Calculated properties

DFT (r2SCAN) run on a-InZnO (In:Zn = 5:1), In atom (bonded to 5 O; to 4 O without the defect; 2.85 Å from the defect) at an O vacancy (charge +2; the missing O was bonded to 4 In; nearest metals In at 2.3 Å, In at 2.7 Å, In at 2.7 Å, In at 2.9 Å and In at 3.5 Å) (remark: such values missed their lab check, which had only other elements; a learned potential made the glass; includes a lasting rearrangement of the glass; the sign means little, as η is near 1) finished: ¹¹⁵In C_Q = -218 MHz, quadrupole asymmetry parameter η = 0.93
HSE06 on r2SCAN geometries run on amorphous In-Ga-Zn-O (In:Ga:Zn = 1:1:2), O atom (neighbours Zn at 1.90 Å (which has 3 O), Ga at 1.90 Å (4 O), Zn at 2.02 Å (4 O); 3.12 Å from the defect) at an O vacancy with one H 3.7 Å away (charge -1; as H on metal; the missing O was bonded to 2 Ga and 1 Zn; the metals nearest to the vacant site are Zn at 1.4 Å, In at 1.9 Å, Zn at 2.3 Å, Ga at 3.0 Å and Zn at 3.3 Å) (remark: such values missed their lab check; a learned potential made the glass; metals trap two of the electrons, and in HSE06 such forms are almost never as stable as charge +1) finished: C_Q(¹⁷O) = 3.04 MHz, quadrupole asymmetry parameter η = 0.46
hybrid DFT (HSE06) run on c-BN, vanadium atom occupying a boron lattice site, net spin 0 μB at charge +2 and 1 μB at charge +1 finished: (2+/+) thermodynamic transition level above the valence band edge = 0.24 eV, (2+/+) thermodynamic transition level below the conduction band edge = 5.55 eV
hybrid DFT (HSE06) run on monoclinic O2Zr in P21/c, monoclinic, complex formed by a strontium atom occupying a zirconium lattice site and a vacant oxygen site, in its lowest form at each charge (remark: the supercell may bias an open shell's anisotropy; not checked against measurements) finished: lowest diagonal component of the elastic dipole tensor in its principal axes, for charge state -1 and a Fermi level at the valence band edge (positive if it swells the crystal) = 5.1 eV, middle of the three eigenvalues of the elastic dipole P, charge state q = -1, Fermi level pinned at the VBM, P > 0 for expansion = 10.4 eV, elastic dipole tensor, max. principal value (q = -1, EF at VBM, > 0 for expansion) = 17.3 eV
binary-encounter-Bethe (BEB) theory on G0W0 levels//ωB97X-D3(BJ) run on gaseous Rh(CO), name: carbonylrhodium (remark: not checked against measurements) finished: total electron impact ionisation cross-section at 50 eV = 9.83 Å², total electron impact ionisation cross-section at 70 eV = 10.4 Å², total electron impact ionisation cross-section at 100 eV = 10.2 Å², total electron impact ionisation cross-section at 200 eV = 8.44 Å², total electron impact ionisation cross-section at 500 eV = 5.15 Å², total electron impact ionisation cross-section at 1000 eV = 3.17 Å²
hybrid DFT (HSE06) run on Cu2O in Pn-3m, cubic, niobium atom occupying a copper lattice site (remark: this charge state isn't settled) finished: minimum Nb–O interatomic distance in charge state +2 = 1.95 Å, off-center displacement of Nb (charge state +2) = 0.02 Å, minimum Nb–O interatomic distance in charge state +1 = 1.96 Å, off-center displacement of Nb (charge state +1) = 0.02 Å, minimum Nb–O interatomic distance in charge state 0 = 1.75 Å, off-center displacement of Nb (charge state 0) = 0.24 Å
LAK on r2SCAN geometries run on a-InGaO (In:Ga = 1:2), O atom (bonded to 3 Ga; 2.89 Å from the defect) at an O vacancy holding one H (charge -1; as H on metal; the missing O was bonded to 3 Ga; nearest metals Ga at 1.6 Å, In at 2.2 Å, Ga at 2.3 Å, Ga at 2.9 Å and Ga at 3.4 Å) (remark: such values missed their lab check; a learned potential made the glass; metals trap two of the electrons, and in HSE06 such forms are almost never as stable as charge +1) finished: C_Q(¹⁷O) = 4.97 MHz
optB88-vdW//rev-vdW-DF2 run on the reaction Ni(Me-amd)2* + H* → Ni(Me-amd)* + HMe-amd* on Al-terminated Ni2Al3(10-11), HMe-amd: N,N'-dimethylacetamidine, Me-amd: N,N'-dimethylacetamidinate (remark: this method puts whole depositions too far uphill) finished: ΔE of reaction with adsorbates at infinite separation = -0.59 eV
PBEsol on HSE06 geometries run on zinc-blende GeSi, complex formed by an interstitial fluorine atom and an interstitial oxygen atom, an ordered alloy, charge 0, spin 1/2, about Cs symmetry, nucleus: Si with 4 Ge at 2.38 to 2.40 Å, 2.38 Å from the atom with the most spin (remark: this charge is never the stable one; sensitive to the k-mesh) finished: spin-up minus spin-down electron count in the atom's Voronoi cell = 0.037 electrons
DFT (r2SCAN) run on AsIn in F-43m, cubic, under a constant hydrostatic pressure of 8 GPa, in tension along [111], other stresses relaxed, stress and strain counted from the hydrostatic state finished: ΔH at tensile strain ε = 1% = 0.8 meV atom⁻¹, ΔH at tensile strain ε = 2.5% = 5.2 meV atom⁻¹, ΔH at tensile strain ε = 5% = 20.9 meV atom⁻¹, ΔH at tensile strain ε = 7.5% = 47.0 meV atom⁻¹, ΔH at tensile strain ε = 10% = 83.2 meV atom⁻¹, ΔH at tensile strain ε = 12.5% = 128.9 meV atom⁻¹
DD-PBE0 on HSE06 geometries run on diamond cubic Si in Fd-3m, Au on Si's site next to interstitial Fe, charge -1, spin 2, about Cs symmetry, nucleus: Si with 4 Si at 2.34 to 2.41 Å and 1 Fe at 2.57 Å, 2.57 Å from the atom with the most spin (remark: the ground state is unsure; the isotropic part lacks core polarization) finished: isotropic hyperfine constant a(²⁹Si) = -5.76 MHz, ²⁹Si anisotropic HFCC A_aniso (A∥ = A_iso + 2A_aniso) = 0.86 MHz
LAK on r2SCAN geometries run on a-InZnO (In:Zn = 1:5), Zn atom (neighbours O at 1.90, 1.92, 1.95 and 2.33 Å; nearest metal Zn at 2.81 Å; 2.64 Å from the defect) at an O vacancy (charge +2; the missing O was bonded to 2 In and 2 Zn; nearest metals In at 2.4 Å, In at 2.5 Å, Zn at 2.6 Å, Zn at 2.6 Å and Zn at 3.4 Å) (remark: such values missed their lab check; a learned potential made the glass) finished: C_Q(⁶⁷Zn) = 39.0 MHz, quadrupole asymmetry parameter η = 0.52
harmonic transition-state theory on optB88-vdW//rev-vdW-DF2 run on the reaction SiH2Cl2* → SiHCl2* + H* on Si-terminated tetragonal WSi2(112) precovered with 4.8 CH3 per nm², 1.24 nm² cell (remark: the same calculation in rev-vdW-DF2 missed its lab check on clean surfaces' barriers; the surface itself rearranges; the saddle is mainly another motion than the bond's breaking) finished: log10 of the forward rate constant in s⁻¹ at 200 °C = 1.6, log10 of the forward rate constant in s⁻¹ at 300 °C = 3.3, log10 of the forward rate constant in s⁻¹ at 400 °C = 4.5, log10 of the reactive sticking probability at 300 °C, assuming no blocking by the layer = -9.8
TASK run on interstitial H near the interface of amorphous Y2O3 on amorphous SiO2, 1.3 Å into the amorphous SiO2 from interface 1, bonded to 1 O at charge +1, bonded to 1 Si at charge -1 (remark: one site in one model; one charge is only metastable; includes a wider rearrangement of the stack; not converged with the cell's size; the same calculation in HSE06 missed its lab check) finished: 0/-1 trap level above the valence band edge of amorphous Y2O3 = -0.21 eV
r2SCAN+rVV10//rev-vdW-DF2 run on dissociation of adsorbed SiH3CH3 into adsorbed CH3 and SiH3 on Si-terminated TaSi2(10-12) with 7.9 preadsorbed Br atoms per nm², 1.53 nm² cell (remark: the same calculation in rev-vdW-DF2 missed its lab check on clean surfaces' barriers; the layer has a lower arrangement that the search missed; the surface itself rearranges; the layer rearranges into a higher form than its reference, and a lower one may exist; may include a further rebuilding of the surface; the clean surface's value is doubtful) finished: transition-state destabilization relative to the clean surface, both energies referenced to the gas (positive = less stable) = 3.67 eV
r2SCAN on HSE06 geometries run on GaN, complex formed by an arsenic atom occupying a nitrogen lattice site and a manganese atom occupying a gallium lattice site, charge 0, spin 2, about C3v symmetry, nucleus: Ga with 4 N at 1.92 to 1.99 Å, 2.8 Å from the atom with the most spin, mean of 3 alike finished: ⁶⁹Ga nuclear quadrupole coupling eQV_zz/h = 10.4 MHz, spin-up minus spin-down electron count in the atom's Voronoi cell = 0.003 electrons
DD-r2SCAN run on β-Ga2O3 in C2/m, vacancy of Ga next to interstitial H, on the Ga site with 4 O neighbours at a mean 1.84 Å, net spin 1 μB at charge -1 and 0 μB at charge -2, in a metastable form at charge -1 (remark: the host also self-traps holes; such barriers missed their lab check, and real ones can be far lower) finished: Eb (Marcus), hole capture, q = -2 = 0.15 eV
DD-PBE0 on r2SCAN+rVV10 geometries run on SrTiO3-based perovskite alloy with 4 Ca on the Sr sublattice and 4 Hf on the Ti sublattice per 8 formula units, one quasi-random cell, stress-free, space group P1 (remark: not checked against measurements) finished: calculated bandgap energy = 4.47 eV
r2SCAN+rVV10 run on amorphous Si3N4 with surface concentrations [F] = 4.3 nm⁻² and [NH] = 4.3 nm⁻², etch step (*N)3SiF + CH3F(g) → (*N)2SiF2 + *N(CH3) (CH3F breaking the Si-N back bond), at the Si that starts bonded to F at 1.58, N at 1.73, N at 1.77 and N at 1.80 Å, whose 1.80 Å bond breaks, 1.16 nm² cell (remark: not checked against measurements; one patch of a glass that a learned potential made; one site of one small amorphous model; the surface is metastable, as it has a lower form) finished: adsorption energy E_ads before reaction (negative = exothermic) = -0.40 eV
PBEsol ΔSCF on r2SCAN+rVV10 geometries run on bare Ta(110) surface, C atom (in C4H12NSi; bonded to 3 H and Si, and to Ta of the surface) of reacted SiMe2(NMe2)2 (split into C4H12NSi (on Ta), C2H5N (on Ta) and H (on Ta)), coverage 0.81 per nm² (remark: not checked against measurements; other products may be lower) finished: EB(C 1s) + Φ(adsorbate-free surface) − EB(C 1s, C bonded to 3 H and Si in SiMe2(NMe2)2 gas) = -0.67 eV
rev-vdW-DF2 run on reaction SiH3CH3* → SiH2CH3* + H* on Si-terminated IrSi(011) (axes b < a < c) precovered with 2.5 CH2CHCH2 per nm², 1.57 nm² cell (remark: not checked against measurements) finished: ΔE of reaction with adsorbates at infinite separation = -1.98 eV
HSE06 + one-dimensional multiphonon theory run on anatase O2Ti in I41/amd, tetragonal, copper atom occupying a titanium lattice site, net spin 5 μB at charge +2 and 4 μB at charge +1 (remark: the same atoms are lower as another defect; the host also self-traps holes; from an extrapolated curve; such values missed their lab check badly, and real capture can be far faster) finished: direct non-radiative multiphonon capture cross-section for holes at room temperature, defect initially in charge state +1 = 6.7e-16 cm², direct non-radiative multiphonon capture cross-section for holes at 150 K, defect initially in charge state +1 = 4.1e-16 cm², direct non-radiative multiphonon capture cross-section for holes at 450 K, defect initially in charge state +1 = 7.9e-16 cm², Cp (300 K, direct multiphonon capture, defect charge q = +1 before capture) = 6.4e-09 cm³/s, thermal activation energy of σp near 300 K, hole capture by the defect in charge state +1 = 0.01 eV
transition-state theory with Eckart tunneling on ωB97M-V//ωB97X-D3(BJ) run on gas-phase reaction BH2Br + H2 → BH3 + HBr (remark: this method missed its lab check on rates) finished: log₁₀ reaction probability per collision (100 °C, high-pressure limit) = -16.3, log₁₀ reaction probability per collision (200 °C, high-pressure limit) = -13.5, log₁₀ reaction probability per collision (300 °C, high-pressure limit) = -11.7, log₁₀ reaction probability per collision (400 °C, high-pressure limit) = -10.4
ωB97X-D3(BJ) run on intermediate in the formation of PtF4I2 and HF from PtF5I and HI by vapor-phase protonolysis, triplet, whose only reacting bonds are the old Pt-F and the new H-F finished: entropy difference ΔS vs. free reactants (298 K, 1 bar) = -119.3 J/(mol K), F–I bond length for the shorter additional bond between the two reactants = 2.42 Å, Mayer BO (F-I, shorter additional reactant–reactant bond) = 0.32, fluorine–iodine interatomic distance (longer additional reactant–reactant bond) = 2.44 Å, MBO(F–I) for the longer additional inter-reactant bond = 0.30, Hirshfeld group charge Q of the atoms originating from the first reactant = -0.60 e
r2SCAN+rVV10 run on polar Pca2₁ ZrO2 containing La on 6.25% of cation sites together with compensating O-site vacancies on 1.56% of O sites, (001) film at -3% biaxial strain, one quasi-random Zr30La2O63 cell, uniform polarization reversal with oxygen crossing the cation planes, through Pbcm finished: mean anion displacement relative to the cations = 0.672 Å, path-averaged dynamical charge of the anion = -1.94 e
PBE0-D3(BJ)//ωB97X-D3(BJ) run on ligand redistribution ZrCl4(g) + BBr3(g) → ZrBrCl3(g) + BBr2Cl(g) (remark: not checked against measurements) finished: ΔHr(T = 298 K) = -10.7 kJ/mol
PBEsol (partly with r2SCAN force constants) + T-matrix run on AlSb in F-43m, Mo on Al's site, charge +1, 2 unpaired electrons (remark: not checked against measurements; the defect's scattering is probably a little low; a charged defect's resonance can depend on the cell's size; leaves out scattering by the defect's spin or reorientation) finished: lowest resonance frequency in phonon scattering from the phase shifts, including broad resonances = 1.6 THz
PBEsol on HSE06 geometries run on a-Al2O3/a-In3GaZn2O8 stack, O vacancy (charge 0; 5.2 Å into the amorphous Al2O3 from the interface; nearest its centre are Al at 1.6 Å, Al at 2.0 Å and Al at 2.1 Å) in a stack (remark: atoms' shifts narrowly missed their lab check; one small model of the interface) finished: initial-state ΔBE(O 1s) due to the defect (single atom, higher ΔBE of 2 site types 2.7 Å from defect center) = 0.24 eV, initial-state O 1s core-level shift (CLS) in binding energy due to the defect for a single atom at 2.8 Å from its centre (lower in value of 2 inequivalent sites there) = 0.00 eV, initial-state ΔBE(O 1s) due to the defect (single atom, higher ΔBE of 2 site types 2.8 Å from defect center) = 0.06 eV, defect-induced O 1s core-level binding-energy shift without final-state effects, for an individual atom 2.9 Å from the defect centre = 0.15 eV, defect-induced O 1s core-level binding-energy shift without final-state effects, for an individual atom 3.0 Å from the defect centre = 0.15 eV, defect-induced O 1s core-level binding-energy shift without final-state effects, for an individual atom 3.1 Å from the defect centre = 0.12 eV
rev-vdW-DF2 run on CH3 adsorbed on Rh(211) precovered with 5.6 Cl per nm², 1.07 nm² cell (remark: this method missed its lab check on clean surfaces) finished: adsorption energy E_ads (negative = bound) = -1.91 eV, ΔE_ads relative to the clean surface (positive = weaker adsorption) = 0.51 eV
r2SCAN+rVV10 run on bare amorphous Al2O3, etch step NF3(g) → 2 F (each on 1 Al) + NF (on 2 Al and 2 O), with the surface's Al-O formed, and Al-O parted (NF3 breaking its N-F bond), 1.11 nm² cell (remark: one patch of a glass that a learned potential made) finished: slab HOMO energy vs. vacuum before the reaction step = -7.20 eV, position of the slab's lowest empty level prior to reaction, with the vacuum level set to zero = -2.90 eV, difference in outward supercell dipole between the transition state and the starting surface (TS minus surface) = 0.43 e Å
hybrid DFT (HSE06) run on rutile O2Sn, rhodium atom occupying a tin lattice site, net spin 2 μB at charge +1 and 1 μB at charge 0 (remark: such energies were too low in their lab check) finished: classical (Franck-Condon) emission energy for radiative electron capture at charge +1 = 1.28 eV, optical ionization energy (vertical) for electron detrapping from charge 0 = 2.56 eV, vertical emission energy for radiative capture of a hole by the defect in charge state 0 = 0.30 eV, vertical photoionization energy for hole emission from charge state +1 = 1.58 eV
DFT (PBEsol) run on rock-salt-structured BaO with Ba-site Ca substitution (2 in 16 f.u.), one quasi-random cell, stress-free, space group Fmm2 (remark: not checked against measurements) finished: lowest optical phonon frequency ω(Γ) for the 32-atom cell with no LO-TO correction = 26 cm⁻¹, highest Γ-point optical phonon frequency (32-atom cell, without LO-TO splitting) = 385 cm⁻¹